Computed values

According to r2SCAN+rVV10, HfO2:Sn (Pca2₁, Sn on 12.5% of cation sites) (σ = 0, single SQS configuration, Hf28Sn4O64) has an effective coordination number (ECN) of Sn of 6.5, an average bond length lav of Sn of 2.114 Å, an effective coordination number (ECN) of Hf of 6.8, an average bond length lav of Hf of 2.131 Å, an effective coordination number (ECN) of O of 3.4 and an average bond length lav of O of 2.128 Å.
According to r2SCAN+rVV10, Pca2_1 ZrO2:Sn with 3.12% Sn on the cation sublattice and 1.56% uncompensated O vacancies on the O sublattice (σ = 0, single SQS configuration, Zr31SnO63) has an effective coordination number (ECN) of Sn of 5.4, an average bond length lav of Sn of 2.285 Å, an effective coordination number (ECN) of Zr of 6.7, an average bond length lav of Zr of 2.143 Å, an effective coordination number (ECN) of O of 3.4 and an average bond length lav of O of 2.144 Å.